DFT results

## VW3S3Se5 (space group P3m1)
r2SCAN+D3(BJ) results
formation energy: -0.79 eV/atom

## BaTa2Sb2O11 (space group Cm)
SevenNet-0 (machine-learned potential) results
formation energy: -2.20 eV/atom

## Ta2CrTe6 (space group C2/m)
HSE06 hybrid DFT results
remark: doubtful: it includes the strain energy of another functional's geometry
formation energy: -0.40 eV/atom

## NiSe2 (space group Pa-3)
DFT-LDA results
remark: doubtful: it includes the strain energy of another functional's geometry
formation energy: -0.25 eV/atom
experiment: formation enthalpy -26 kcal/mol (298 K)

## TaMoCo3Al3 (space group Pmm2)
DFT (PBEsol) results
formation energy: -0.17 eV/atom

## Ba2PbTe3 (space group P-3m1)
PET-OMat-S (machine-learned potential) results
formation energy: -1.32 eV/atom

## LiNbRuGe (space group F-43m)
DFT (PBEsol) results
formation energy: -0.46 eV/atom

## ScHSSe (space group Cmc2_1)
RPA@r2SCAN results
formation energy: -1.32 eV/atom

## CoPtNi2Si5 (space group P3m1)
RPA@r2SCAN results
formation energy: -0.25 eV/atom

## ordered Rb2Zr0.5Ti0.5Bi2 (space group I222)
DFT-LDA results
remark: doubtful: it includes the strain energy of another functional's geometry
formation energy: -0.29 eV/atom

## SrMg2Zn2 (space group I4/mmm)
rev-vdW-DF2 results
remark: doubtful: it includes the strain energy of another functional's geometry
formation energy: -0.21 eV/atom

## CaP2O4 (space group I4/mmm)
SCAN results
formation energy: -1.78 eV/atom

## Ag3Cu3Sn2 (space group R3m)
TPSS results
remark: doubtful: it includes the strain energy of another functional's geometry
formation energy: 0.04 eV/atom

## Nb5Ta (space group P-62m)
WC results
remark: doubtful: it includes the strain energy of another functional's geometry
formation energy: 0.31 eV/atom

## Nb3Ru4Ge4 (space group Immm)
N12 results
remark: doubtful: it includes the strain energy of another functional's geometry
formation energy: -0.42 eV/atom

## Li2ScAlO4 (space group R-3m)
DFT (PBEsol) results
formation energy: -2.71 eV/atom